Simulation summary

WC predicts that a neutral Mg interstitial in Ba3SrMg8 (space group R3m) (48-atom cell, from the pure elements) (remark: doubtful: it includes the strain energy of another functional's geometry) has a defect formation energy of 1.61 eV. r2SCAN+D3(BJ)+SOC gives Ga(Pt)^0 (4-fold site) in Ga4IrPt3Sr2 (space group P-4m2) (30-atom host supercell, chemical potentials taken from the elemental phases) (remark: doubtful: it includes the strain energy of another functional's geometry) a defect formation energy of 1.51 eV. r2SCAN predicts that V(Te)^0 (site 3 of 5) in CdHg5STe5 (space group Cm) (36-atom host supercell, chemical potentials taken from the elemental phases) has a defect formation energy of 1.52 eV. PBEsol gives a neutral Au-on-Zn antisite (next to 8 Au, 1 Ge and 5 Zn) in Au5Zn4Ge (space group P4/mmm) (40-atom cell, from the pure elements) a defect formation energy of 0.31 eV.